tetragonal Ta$_{3}$Ru$_{2}$Ti in P4/mmm, #123 | MACE-MPA-0 (machine-learned potential) | volume: 16.4 Å3/atom
InBN2 in P-4m2 | PET-MAD-S 1.6 (machine-learned potential) | lowest zone-centre optic mode frequency (negative when imaginary): 243.3 cm-1
tetragonal ScInN$_{2}$ in P$\bar{4}$m2, #115, -2% biaxial strain in the (001) plane | PBEsol | v$_{t}$ (polycrystal): 2.749 km/s | Debye temperature from elastic wave velocities: 378.1 K
trigonal MgZnSe$_{2}$ in P3m1, #156 | LDA | lowest zone-centre optic mode frequency (negative when imaginary): 51.12 cm-1
trigonal TaNbSi in P3m1, #156 | PBEsol | electron-phonon resistivity at 300 K: 22.7 μΩ·cm
rhombohedral Ca$_{2}$AsCl in R$\bar{3}$m, #166 | LDA | volume: 24.4 Å3/atom
cubic CdS in F$\bar{4}$3m, #216, at 8 GPa | HSE06 | calculated band gap: 2.12 eV; vs experiment: CdS (sphalerite, F-43m) at ambient pressure: band gap = 2.4 eV
Mo2RuCu in P4mm | LDA | D(E) averaged from about 0.2 eV below to about 0.2 eV above E$_{F}$: 1.040 states/eV per atom | average v$_{F}$: 2.539 10⁵ m/s
cubic Cs$_{2}$AgYBr$_{6}$ in Fm$\bar{3}$m, #225 | PBEsol (remark: without LO-TO splitting) | maximum zone-center phonon frequency (no LO-TO splitting): 195 cm-1
rhombohedral Nb$_{3}$CN in R3m, #160 | PBEsol | lowest zone-centre optic mode frequency (negative when imaginary): 109.8 cm-1 | ρ$_{ph}$(300 K) in the ab plane: 40.47 μΩ·cm | ρ$_{ph}$(300 K) along c: 35.10 μΩ·cm | λ$_{e}$-ph: 0.950 | electron MFP at 300 K: 2.649 nm
cubic Pb$_{4}$Te$_{3}$S in Pm$\bar{3}$m, #221 | PBEsol | Debye temperature from elastic wave velocities: 192.8 K
TaMo in Pm-3m, 1 + 1 superlattice | PBEsol (remark: doubtful) | electron-phonon resistivity at 300 K: 4.1 μΩ·cm